First-principles data

[PBEsol+DMFT] ZrVAg (space group P4/nmm, tetragonal), 2.5 GPa: maximum long-time d-shell magnetic moment in the paramagnetic phase = 0.261 μ_B, maximum equal-time d-shell moment = 1.916 μ_B, quasiparticle mass enhancement 1/Z = 1.176
[PBEsol+DMFT] TiW₃ (space group P2/m, monoclinic): maximum long-time d-shell magnetic moment in the paramagnetic phase = 0.170 μ_B, maximum equal-time d-shell moment = 1.597 μ_B, quasiparticle mass enhancement 1/Z = 1.079